Computed values

HSE06 on r²SCAN geometries predicts that a Ga atom (bonded to 5 O at 1.85 to 2.05 Å) in amorphous In-Ga oxide (In:Ga = 1:2) (defect-free, quenched sample 6) (remark: such values missed their lab check; a learned potential made the glass) has a ⁷¹Ga quadrupole coupling C_Q (eQV_zz/h) of 13.6 MHz.
r²SCAN molecular dynamics predicts that the recoil ejection of HfF3 from the surface of reconstructed clean monoclinic HfO2(001) in which each replaced O then gave way to 2 F, at 2.8 per nm² (outward-normal kick to the whole HfF3 group incl. shared ligands, 4 Hf-O and 3 F-Hf bonds to the surface, Hf 1.60 Å below the highest atom, 1.06 nm² cell, 0 K, one trajectory, 30.52 eV recoil) has a normal kinetic energy of HfF3 at 10.26 fs of 27.89 eV, a normal kinetic energy of HfF3 at 21.46 fs of 23.43 eV, a normal kinetic energy of HfF3 at 33.05 fs of 20.02 eV, a normal kinetic energy of HfF3 at 47.65 fs of 17.07 eV, a normal kinetic energy of HfF3 at 61.62 fs of 14.53 eV and a normal kinetic energy of HfF3 at 76.5 fs of 12.10 eV.
rev-vdW-DF2//r²SCAN+rVV10 gives the etch step COF2(g) → COF (on 1 La and 1 O) + F (on 3 La), with the surface's La-O formed (COF2 breaking its C-F bond) on bare hexagonal La2O3(0001) (1.20 nm² cell) (remark: not checked against measurements; the adsorbed state is a chemically bound adduct; the path starts from an adduct) a pre-reaction adsorption energy (negative = favorable) of -1.75 eV.
r²SCAN on HSE06 geometries gives Ti-site Ru in tetragonal SrTiO3 [I4/mcm] (charge +2, spin 1, about C1 symmetry, nucleus: Ru with 6 O at 1.86 to 1.97 Å, part of the defect and with the most spin) (remark: some of the distortion may be the host's own) a net spin within the atom's Voronoi cell of 1.247 electrons.
optB88-vdW//rev-vdW-DF2 gives the reaction Al(CH3CH(CH2)CH3)3* → Al(CH3CH(CH2)CH3)2* + CH3CH(CH2)CH3* on Al/Sc-terminated Al3Sc(111) precovered with 2.5 (Cp) per nm² (surface cell area 2.03 nm²) (remark: the same calculation in rev-vdW-DF2 missed its lab check on clean surfaces' barriers; the surface itself rearranges; any barrier to entering the layer is left out) an apparent activation barrier, referenced to the gas-phase reactant of -0.50 eV.
BEEF-vdW on rev-vdW-DF2 geometries predicts that an ordered monolayer of the alkyne C10H18 (Si-H* + R-C≡CH → Si-CH=CHR*, R = octyl) on H-passivated Si(110) surface with one H per top-layer Si (surface density 4.79 molecules per nm², 2 in each cell) (remark: not checked against measurements) has a grafting energy per molecule from the vapour onto the ungrafted surface (favourable when negative) of -2.34 eV.
transition-state theory on RPBE with r²SCAN+rVV10's prefactor predicts that a single Al adatom on Cu(110) (remark: the same calculation in r2SCAN+rVV10 missed its lab check on barriers) has a single-path hopping rate in the second most favorable direction at 25 °C of 0.00013 s⁻¹, a single-path hopping rate in the second most favorable direction at 100 °C of 0.30 s⁻¹, a single-path hopping rate in the second most favorable direction at 250 °C of 2000 s⁻¹ and a single-path hopping rate in the second most favorable direction at 400 °C of 260000 s⁻¹.
HSE06-D3(BJ)//r²SCAN+rVV10 gives the etch step *NH + HCl(g) → Cl (on 1 Al) + *NH-H (HCl splitting its H-Cl bond) on AlN(10-10) surface passivated with one fluorine atom on every top-layer aluminum and one hydrogen atom on every top-layer nitrogen (0.93 nm² surface cell) (remark: the product has a lower form) a calculated bandgap of the thin slab with surface states in the adsorbed-product configuration of 6.03 eV.